LiCaPt (P-62m, no. 189) / PET-OMAD, quasi-harmonic to first order (on a structure that the potential relaxed and DFT didn't) / average linear thermal expansion coefficient at 300 K (machine-learning potential) 14.8 ppm/°C / Grüneisen γ (300 K, ML potential) 1.25 / axial thermal expansivity along a at T = 300 K using a machine-learned force field 27.6 ppm/°C / linear thermal expansivity parallel to b at T = 300 K (machine-learned force field) 27.6 ppm/°C / thermal expansion coefficient along the c axis at 300 K from a machine-learned potential -10.9 ppm/°C